compound & space group & method & result \\
\hline
NaBaP & P$\bar{6}$2m & r²SCAN+rVV10 & first moment of the normalized sodium partial phonon density of states 159 cm-1; first moment of the normalized barium partial phonon density of states 82 cm-1; first moment of the normalized phosphorus partial phonon density of states 183 cm-1 \\
rhodium diantimonide (RhSb$_{2}$) & P2$_{1}$/c & DFT (r2SCAN) & first moment of the normalized rhodium partial phonon density of states 177 cm-1; first moment of the normalized antimony partial phonon density of states 143 cm-1 \\
Na$_{2}$Co(HPO$_{3}$)$_{2}$ & P2$_{1}$2$_{1}$2$_{1}$ & r²SCAN+U & first moment of the normalized sodium partial phonon density of states 174 cm-1; first moment of the normalized cobalt partial phonon density of states 201 cm-1; first moment of the normalized hydrogen partial phonon density of states 1451 cm-1; first moment of the normalized phosphorus partial phonon density of states 588 cm-1; first moment of the normalized oxygen partial phonon density of states 476 cm-1 \\
Na$_{2}$PtO$_{2}$ & Immm & DFT (r2SCAN) & first moment of the normalized sodium partial phonon density of states 208 cm-1; first moment of the normalized platinum partial phonon density of states 144 cm-1; first moment of the normalized oxygen partial phonon density of states 446 cm-1 \\